crystal  symmetry  functional  me* [m0]  measured
zinc-blende ZnSe  F-43m  GGA-PBEsol  0.09  electron mass = 0.14 m_e (zincblende)